DFT results

pristine (0001) facet of α-phase Al2O3, surface O atom (bonded to 3 Al, and to Al of the adsorbate; level with the adsorbate-free surface's top heavy atom; one of 3 alike) beside reacted AlEt3 (split into C2H5Al (on O) and 2 × C2H5 (on Al)), adsorbed at an areal density of 0.73/nm² | PBEsol ΔSCF on r²SCAN+rVV10 geometries (remark: its lab check passed, but had no case like this; other products may be lower) | O 1s core-electron binding energy (CEBE) from the adsorbate-free substrate's vacuum level on a scale anchored to one measured line 536.12 eV | O 1s chemical shift referenced to the substrate's own O 1s line 0.66 eV
(101) surface of α-cristobalite SiO2 with a single-silanol density of 4.9 nm⁻², O atom (in C3H7Cl3MoO; bonded to C and Mo) of the adsorbed product of the step O-MoCl4* + iPrOH → O-MoCl3(OiPr)* + HCl (earlier: MoCl5 binds at O-H and loses Cl as HCl), adsorbed at an areal density of 0.61/nm² | PBEsol ΔSCF on r²SCAN+rVV10 geometries (remark: its lab check passed, but had no case like this; the product may have lower forms) | O 1s core-electron binding energy (CEBE) from the adsorbate-free substrate's vacuum level on a scale anchored to one measured line 537.89 eV | O 1s chemical shift referenced to the substrate's own O 1s line -0.05 eV